Relaxed structures from a DFT study of (CH3)3CNH2 adsorbed on Mo(110) precovered with 1.7 C6H6 per nm²

They can include metastable forms and reference structures, such as a clean host or a free molecule. Learned potentials proposed many of the starting structures, and made any amorphous part.

A slab (C22H29Mo100N), relaxed in rev-vdW-DF2 with the first 50 atoms held:
152
Lattice="13.6343 0 0 -4.5448 12.8545 0 0 0 25" pbc="T T F"
Mo 0 0 6
Mo 2.727 0 6
Mo 5.454 0 6
Mo 8.181 0 6
Mo 10.907 0 6
Mo -0.909 2.571 6
Mo 1.818 2.571 6
Mo 4.545 2.571 6
Mo 7.272 2.571 6
Mo 9.998 2.571 6
Mo -1.818 5.142 6
Mo 0.909 5.142 6
Mo 3.636 5.142 6
Mo 6.363 5.142 6
Mo 9.089 5.142 6
Mo -2.727 7.713 6
Mo 0 7.713 6
Mo 2.727 7.713 6
Mo 5.454 7.713 6
Mo 8.181 7.713 6
Mo -3.636 10.284 6
Mo -0.909 10.284 6
Mo 1.818 10.284 6
Mo 4.545 10.284 6
Mo 7.272 10.284 6
Mo 0.909 1.286 8.226
Mo 3.636 1.286 8.226
Mo 6.363 1.286 8.226
Mo 9.089 1.286 8.226
Mo 11.816 1.286 8.226
Mo 0 3.856 8.226
Mo 2.727 3.856 8.226
Mo 5.454 3.856 8.226
Mo 8.181 3.856 8.226
Mo 10.907 3.856 8.226
Mo -0.909 6.427 8.226
Mo 1.818 6.427 8.226
Mo 4.545 6.427 8.226
Mo 7.272 6.427 8.226
Mo 9.999 6.427 8.226
Mo -1.818 8.998 8.226
Mo 0.909 8.998 8.226
Mo 3.636 8.998 8.226
Mo 6.363 8.998 8.226
Mo 9.089 8.998 8.226
Mo -2.727 11.569 8.226
Mo 0 11.569 8.226
Mo 2.727 11.569 8.226
Mo 5.454 11.569 8.226
Mo 8.181 11.569 8.226
Mo 1.83 2.568 10.436
Mo 3.646 5.142 10.431
Mo 11.793 5.147 10.445
Mo 9.082 5.15 10.447
Mo -2.723 7.703 10.44
Mo -0.013 7.728 10.44
Mo 5.464 7.709 10.442
Mo -0.896 10.286 10.438
Mo 1.828 10.273 10.448
Mo 7.276 10.285 10.443
Mo 9.086 12.838 10.439
Mo 3.631 12.852 10.436
Mo 2.707 0.001 10.464
Mo 5.437 0.003 10.463
Mo 10.886 0.014 10.469
Mo -0.895 2.564 10.455
Mo 4.544 2.584 10.463
Mo 7.305 2.555 10.454
Mo 10.01 2.579 10.455
Mo 0.909 5.149 10.473
Mo 6.35 5.135 10.474
Mo 2.738 7.697 10.465
Mo 8.182 7.715 10.488
Mo -3.62 10.275 10.474
Mo 4.556 10.275 10.468
Mo 1.802 6.406 12.543
Mo 6.393 1.248 12.57
Mo 11.8 1.282 12.562
Mo -0.039 3.843 12.567
Mo 5.498 3.787 12.568
Mo 8.192 3.845 12.565
Mo 10.919 3.849 12.58
Mo 7.28 6.399 12.649
Mo 0.915 8.99 12.591
Mo 3.614 9.007 12.648
Mo 9.093 9.052 12.581
Mo -2.694 11.582 12.587
Mo 0.013 11.563 12.57
Mo 2.719 11.563 12.586
Mo 5.421 11.609 12.555
Mo 8.186 11.581 12.567
Mo 0.91 1.282 12.695
Mo 3.66 1.27 12.749
Mo 2.742 3.823 12.665
Mo -0.867 6.407 12.727
Mo 4.535 6.408 12.697
Mo 10.046 6.435 12.703
Mo -1.81 9.002 12.678
Mo 6.369 9.017 12.731
Mo 9.111 1.271 12.77
C 1.047 2.982 14.609
C 10.342 8.281 14.638
C 2.331 3.649 14.848
C 6.019 6.392 14.761
C 6.841 7.599 14.776
C 3.974 7.787 14.773
C -0.824 8.11 14.772
C 4.793 8.991 14.794
C 2.109 0.765 14.864
C 3.425 1.383 14.941
C 0.914 1.558 14.89
C 3.509 2.832 14.885
H 0.148 3.591 14.854
C 11.407 6.053 14.896
C 4.588 6.489 14.911
C -0.909 6.653 14.906
C 10.21 6.84 14.882
C -2.005 8.927 14.867
C 6.222 8.892 14.943
H 9.466 8.908 14.909
H 8.097 0.497 15.142
N 8.772 1.276 15.091
H 6.481 5.462 15.107
H 2.937 7.876 15.112
H 0.128 8.57 15.081
H 4.323 9.915 15.14
H 8.2 2.129 15.183
H 4.446 3.28 15.235
H 11.332 5.021 15.249
H 7.849 7.508 15.173
H -2.509 12.574 15.192
H 0.001 1.16 15.335
H 11.249 2.357 15.289
H 2.33 4.626 15.337
H -1.954 9.914 15.331
H 6.488 12.64 15.274
H 4.24 0.828 15.408
H 4.052 5.693 15.426
H -0.098 6.124 15.412
H 9.338 6.439 15.404
H 6.766 9.686 15.457
C 10.666 2.368 16.228
H 5.208 11.864 16.249
C 5.907 12.716 16.21
C 9.699 1.188 16.274
H 10.117 3.324 16.27
H 11.359 2.33 17.082
H 6.597 12.63 17.064
H 8.133 0.417 17.587
C 8.851 1.251 17.553
H 8.287 2.196 17.604
H 9.491 1.188 18.446

A slab (C22H29Mo100N), relaxed in rev-vdW-DF2 with the first 50 atoms held:
152
Lattice="13.6343 0 0 -4.5448 12.8545 0 0 0 25" pbc="T T F"
Mo 0 0 6
Mo 2.727 0 6
Mo 5.454 0 6
Mo 8.181 0 6
Mo 10.907 0 6
Mo -0.909 2.571 6
Mo 1.818 2.571 6
Mo 4.545 2.571 6
Mo 7.272 2.571 6
Mo 9.998 2.571 6
Mo -1.818 5.142 6
Mo 0.909 5.142 6
Mo 3.636 5.142 6
Mo 6.363 5.142 6
Mo 9.089 5.142 6
Mo -2.727 7.713 6
Mo 0 7.713 6
Mo 2.727 7.713 6
Mo 5.454 7.713 6
Mo 8.181 7.713 6
Mo -3.636 10.284 6
Mo -0.909 10.284 6
Mo 1.818 10.284 6
Mo 4.545 10.284 6
Mo 7.272 10.284 6
Mo 0.909 1.286 8.226
Mo 3.636 1.286 8.226
Mo 6.363 1.286 8.226
Mo 9.089 1.286 8.226
Mo 11.816 1.286 8.226
Mo 0 3.856 8.226
Mo 2.727 3.856 8.226
Mo 5.454 3.856 8.226
Mo 8.181 3.856 8.226
Mo 10.907 3.856 8.226
Mo -0.909 6.427 8.226
Mo 1.818 6.427 8.226
Mo 4.545 6.427 8.226
Mo 7.272 6.427 8.226
Mo 9.999 6.427 8.226
Mo -1.818 8.998 8.226
Mo 0.909 8.998 8.226
Mo 3.636 8.998 8.226
Mo 6.363 8.998 8.226
Mo 9.089 8.998 8.226
Mo -2.727 11.569 8.226
Mo 0 11.569 8.226
Mo 2.727 11.569 8.226
Mo 5.454 11.569 8.226
Mo 8.181 11.569 8.226
Mo 1.825 2.567 10.436
Mo 3.636 5.138 10.428
Mo 9.095 5.139 10.436
Mo 11.796 5.146 10.449
Mo 5.459 7.716 10.443
Mo 10.905 7.705 10.446
Mo -0.898 10.288 10.431
Mo 7.272 10.294 10.436
Mo 9.085 12.843 10.439
Mo 3.632 12.85 10.446
Mo 2.706 0.002 10.461
Mo 5.433 0.006 10.457
Mo 10.885 0.013 10.476
Mo -0.895 2.565 10.458
Mo 4.54 2.589 10.46
Mo 7.3 2.557 10.457
Mo 10.012 2.573 10.459
Mo 6.355 5.139 10.471
Mo 0.906 5.153 10.481
Mo -0.013 7.727 10.454
Mo 2.738 7.691 10.461
Mo 8.182 7.713 10.483
Mo -3.625 10.278 10.471
Mo 1.839 10.264 10.465
Mo 4.561 10.279 10.457
Mo 6.382 1.256 12.563
Mo 11.801 1.278 12.573
Mo 5.491 3.81 12.584
Mo 10.916 3.846 12.58
Mo -0.028 3.869 12.576
Mo 8.182 3.857 12.569
Mo 1.823 6.445 12.569
Mo 7.306 6.37 12.594
Mo 0.896 9.005 12.589
Mo 9.06 9.056 12.59
Mo -2.699 11.582 12.585
Mo 0.009 11.568 12.566
Mo 2.708 11.576 12.581
Mo 5.416 11.575 12.575
Mo 8.182 11.575 12.568
Mo 0.913 1.288 12.691
Mo 3.658 1.266 12.746
Mo 2.748 3.829 12.667
Mo -0.879 6.406 12.747
Mo 4.549 6.429 12.667
Mo 10.03 6.441 12.704
Mo -1.821 9.011 12.675
Mo 3.614 9.012 12.748
Mo 6.35 8.994 12.696
Mo 9.115 1.278 12.766
C 1.121 3.066 14.609
C 6.092 7.141 14.616
C 10.305 8.337 14.624
C 3.638 7.377 14.828
C -0.866 8.144 14.802
C 2.113 0.814 14.878
C 3.446 1.391 14.938
C 0.944 1.642 14.883
C 3.575 2.836 14.862
H 0.239 3.7 14.856
C 2.423 3.694 14.853
C 11.336 6.103 14.914
C 4.791 6.523 14.86
H 6.961 6.494 14.872
C -0.972 6.689 14.924
C 10.148 6.904 14.884
C 6.271 8.569 14.878
C 3.763 8.826 14.93
C -2.039 8.971 14.868
H 9.427 8.971 14.876
C 5.1 9.396 14.884
N 8.724 1.296 15.078
H 7.977 2.009 15.104
H 2.675 6.953 15.147
H 0.088 8.594 15.117
H 8.23 0.395 15.162
H 4.533 3.255 15.195
H 5.206 10.429 15.23
H -2.537 12.631 15.217
H 0.02 1.28 15.337
H 10.983 2.816 15.266
H 2.471 4.668 15.344
H 11.253 5.078 15.278
H 4.733 5.538 15.328
H -1.984 9.966 15.312
H 11.186 0.271 15.397
H 4.249 0.816 15.402
H -0.173 6.149 15.44
H 9.251 6.539 15.389
H 7.176 8.925 15.373
H 2.97 9.39 15.425
H 9.603 3.648 16.041
C 10.326 2.823 16.156
C 10.613 0.337 16.338
C 9.607 1.484 16.281
H 5.56 12.226 16.492
H 10.939 3.015 17.05
H 11.313 0.487 17.174
C 8.721 1.477 17.534
H 7.992 2.303 17.503
H 8.166 0.529 17.616
H 9.33 1.595 18.442

A slab (C22H29Mo100N), relaxed in rev-vdW-DF2 with the first 50 atoms held:
152
Lattice="13.6343 0 0 -4.5448 12.8545 0 0 0 25" pbc="T T F"
Mo 0 0 6
Mo 2.727 0 6
Mo 5.454 0 6
Mo 8.181 0 6
Mo 10.907 0 6
Mo -0.909 2.571 6
Mo 1.818 2.571 6
Mo 4.545 2.571 6
Mo 7.272 2.571 6
Mo 9.998 2.571 6
Mo -1.818 5.142 6
Mo 0.909 5.142 6
Mo 3.636 5.142 6
Mo 6.363 5.142 6
Mo 9.089 5.142 6
Mo -2.727 7.713 6
Mo 0 7.713 6
Mo 2.727 7.713 6
Mo 5.454 7.713 6
Mo 8.181 7.713 6
Mo -3.636 10.284 6
Mo -0.909 10.284 6
Mo 1.818 10.284 6
Mo 4.545 10.284 6
Mo 7.272 10.284 6
Mo 0.909 1.286 8.226
Mo 3.636 1.286 8.226
Mo 6.363 1.286 8.226
Mo 9.089 1.286 8.226
Mo 11.816 1.286 8.226
Mo 0 3.856 8.226
Mo 2.727 3.856 8.226
Mo 5.454 3.856 8.226
Mo 8.181 3.856 8.226
Mo 10.907 3.856 8.226
Mo -0.909 6.427 8.226
Mo 1.818 6.427 8.226
Mo 4.545 6.427 8.226
Mo 7.272 6.427 8.226
Mo 9.999 6.427 8.226
Mo -1.818 8.998 8.226
Mo 0.909 8.998 8.226
Mo 3.636 8.998 8.226
Mo 6.363 8.998 8.226
Mo 9.089 8.998 8.226
Mo -2.727 11.569 8.226
Mo 0 11.569 8.226
Mo 2.727 11.569 8.226
Mo 5.454 11.569 8.226
Mo 8.181 11.569 8.226
Mo 1.83 2.568 10.436
Mo 3.646 5.142 10.431
Mo 11.793 5.147 10.445
Mo 9.082 5.15 10.447
Mo -2.723 7.703 10.44
Mo -0.013 7.728 10.44
Mo 5.464 7.709 10.442
Mo -0.897 10.286 10.439
Mo 1.828 10.273 10.448
Mo 7.276 10.285 10.444
Mo 9.086 12.838 10.439
Mo 3.631 12.852 10.436
Mo 2.707 0 10.464
Mo 5.437 0.003 10.463
Mo 10.886 0.014 10.469
Mo -0.895 2.564 10.455
Mo 4.544 2.584 10.463
Mo 7.305 2.555 10.453
Mo 10.01 2.58 10.455
Mo 0.908 5.149 10.473
Mo 6.35 5.135 10.474
Mo 2.738 7.697 10.465
Mo 8.181 7.715 10.488
Mo -3.62 10.275 10.474
Mo 4.556 10.275 10.468
Mo 1.802 6.406 12.543
Mo 6.393 1.248 12.57
Mo 11.8 1.282 12.562
Mo -0.039 3.842 12.567
Mo 5.498 3.787 12.568
Mo 8.192 3.845 12.564
Mo 10.919 3.85 12.58
Mo 7.28 6.399 12.649
Mo 0.915 8.99 12.591
Mo 3.613 9.007 12.648
Mo 9.092 9.052 12.582
Mo -2.694 11.581 12.587
Mo 0.013 11.562 12.57
Mo 2.719 11.564 12.586
Mo 5.421 11.61 12.556
Mo 8.187 11.581 12.567
Mo 0.91 1.282 12.696
Mo 3.66 1.27 12.749
Mo 2.742 3.823 12.665
Mo -0.867 6.407 12.727
Mo 4.536 6.408 12.697
Mo 10.045 6.435 12.703
Mo -1.81 9.001 12.679
Mo 6.368 9.017 12.731
Mo 9.11 1.272 12.769
C 1.048 2.981 14.61
C 10.34 8.278 14.638
C 2.331 3.649 14.848
C 6.021 6.392 14.76
C 6.84 7.6 14.776
C 3.972 7.781 14.773
C -0.826 8.105 14.774
C 4.788 8.987 14.792
C 2.112 0.765 14.864
C 3.428 1.384 14.94
C 0.917 1.556 14.891
C 3.51 2.834 14.884
H 0.148 3.588 14.855
C 11.403 6.049 14.895
C 4.589 6.485 14.911
C -0.913 6.648 14.906
C 10.206 6.837 14.882
C -2.007 8.923 14.868
C 6.218 8.892 14.942
H 9.464 8.905 14.908
H 8.062 0.546 15.142
N 8.776 1.289 15.092
H 6.484 5.463 15.106
H 2.935 7.868 15.112
H 0.126 8.564 15.084
H 4.315 9.91 15.138
H 8.251 2.171 15.188
H 4.447 3.283 15.233
H 11.327 5.016 15.246
H 7.848 7.512 15.175
H -2.504 12.574 15.191
H 0.004 1.157 15.336
H 11.301 2.238 15.274
H 2.329 4.626 15.337
H -1.955 9.91 15.332
H 6.404 12.529 15.259
H 4.244 0.83 15.408
H 4.055 5.687 15.425
H -0.102 6.118 15.413
H 9.334 6.436 15.402
H 6.759 9.687 15.458
C 10.734 2.269 16.223
H 5.086 11.823 16.241
C 5.832 12.634 16.199
C 9.701 1.147 16.269
H 10.243 3.254 16.285
H 6.522 12.506 17.048
H 11.437 2.178 17.065
H 8.101 0.461 17.589
C 8.865 1.254 17.553
H 8.355 2.229 17.608
H 9.504 1.153 18.442

A slab (C22H29Mo100N), relaxed in rev-vdW-DF2 with the first 50 atoms held:
152
Lattice="13.6343 0 0 -4.5448 12.8545 0 0 0 25" pbc="T T F"
Mo 0 0 6
Mo 2.727 0 6
Mo 5.454 0 6
Mo 8.181 0 6
Mo 10.907 0 6
Mo -0.909 2.571 6
Mo 1.818 2.571 6
Mo 4.545 2.571 6
Mo 7.272 2.571 6
Mo 9.998 2.571 6
Mo -1.818 5.142 6
Mo 0.909 5.142 6
Mo 3.636 5.142 6
Mo 6.363 5.142 6
Mo 9.089 5.142 6
Mo -2.727 7.713 6
Mo 0 7.713 6
Mo 2.727 7.713 6
Mo 5.454 7.713 6
Mo 8.181 7.713 6
Mo -3.636 10.284 6
Mo -0.909 10.284 6
Mo 1.818 10.284 6
Mo 4.545 10.284 6
Mo 7.272 10.284 6
Mo 0.909 1.286 8.226
Mo 3.636 1.286 8.226
Mo 6.363 1.286 8.226
Mo 9.089 1.286 8.226
Mo 11.816 1.286 8.226
Mo 0 3.856 8.226
Mo 2.727 3.856 8.226
Mo 5.454 3.856 8.226
Mo 8.181 3.856 8.226
Mo 10.907 3.856 8.226
Mo -0.909 6.427 8.226
Mo 1.818 6.427 8.226
Mo 4.545 6.427 8.226
Mo 7.272 6.427 8.226
Mo 9.999 6.427 8.226
Mo -1.818 8.998 8.226
Mo 0.909 8.998 8.226
Mo 3.636 8.998 8.226
Mo 6.363 8.998 8.226
Mo 9.089 8.998 8.226
Mo -2.727 11.569 8.226
Mo 0 11.569 8.226
Mo 2.727 11.569 8.226
Mo 5.454 11.569 8.226
Mo 8.181 11.569 8.226
Mo 1.819 2.571 10.442
Mo 9.994 2.579 10.442
Mo 3.646 5.145 10.432
Mo 11.808 5.147 10.432
Mo -0.01 7.716 10.44
Mo 5.448 7.704 10.441
Mo 1.824 10.3 10.436
Mo 7.276 10.29 10.443
Mo -4.542 12.847 10.429
Mo 3.625 12.844 10.436
Mo 2.708 0.007 10.456
Mo 5.428 0.018 10.486
Mo 10.904 0.01 10.462
Mo 7.282 2.548 10.458
Mo 4.532 2.588 10.459
Mo 12.721 2.578 10.476
Mo 0.901 5.144 10.476
Mo 6.381 5.12 10.472
Mo 9.11 5.145 10.463
Mo 2.715 7.713 10.458
Mo 8.155 7.731 10.456
Mo 10.911 7.695 10.464
Mo -3.613 10.274 10.475
Mo -0.886 10.283 10.459
Mo 4.566 10.268 10.47
Mo 11.84 1.231 12.585
Mo 6.379 1.281 12.585
Mo -0.026 3.878 12.569
Mo 5.447 3.851 12.57
Mo 1.866 6.425 12.576
Mo 4.53 6.439 12.586
Mo 7.239 6.457 12.56
Mo 9.96 6.459 12.569
Mo 3.648 9.002 12.557
Mo 9.045 9.035 12.569
Mo -2.732 11.577 12.573
Mo 0.006 11.556 12.585
Mo 2.755 11.552 12.572
Mo 5.467 11.558 12.563
Mo 8.165 11.579 12.592
Mo 0.914 1.291 12.699
Mo 3.659 1.27 12.747
Mo 9.085 1.286 12.681
Mo 10.883 3.847 12.685
Mo 2.722 3.856 12.701
Mo -0.908 6.454 12.687
Mo -1.856 9.01 12.747
Mo 0.909 9.005 12.681
Mo 8.159 3.888 12.751
Mo 6.371 8.966 12.774
C 10.641 2.019 14.617
C 1.153 3.068 14.637
C 0.73 7.287 14.619
C 8.185 2.213 14.85
C -0.263 9.544 14.848
C 2.164 0.818 14.873
C 3.498 1.399 14.932
C 9.353 1.386 14.877
H 11.52 1.385 14.867
C 0.988 1.637 14.889
C 3.611 2.849 14.863
C 10.804 3.452 14.872
H 0.276 3.692 14.898
C 2.451 3.692 14.892
C 8.29 3.665 14.936
C 9.615 4.256 14.893
C -0.57 6.662 14.874
H 1.616 6.665 14.869
C -1.72 7.521 14.893
C 0.903 8.713 14.879
C -1.598 8.965 14.933
N 6.199 9.201 15.089
H 5.323 9.745 15.137
H 7.234 1.766 15.171
H 4.564 3.284 15.191
H 9.697 5.288 15.249
H 5.239 6.605 15.153
H 10.965 7.106 15.246
H 6.952 9.891 15.233
H -0.155 10.589 15.17
H -2.481 12.632 15.205
H 9.307 0.382 15.303
H 7.725 6.96 15.29
H 1.833 9.09 15.308
H 4.295 0.833 15.419
H 0.086 1.264 15.376
H 11.698 3.813 15.385
H 7.486 4.224 15.419
H 2.509 4.667 15.38
H -0.617 5.701 15.39
H -2.395 9.543 15.405
H 4.107 7.723 15.974
C 5.082 7.217 16.063
C 7.571 7.507 16.238
C 6.221 8.221 16.232
H 8.401 8.226 16.34
H 5.045 6.539 16.93
H 7.62 6.795 17.075
C 6.031 9.01 17.536
H 5.062 9.534 17.538
H 6.83 9.758 17.66
H 6.056 8.336 18.405
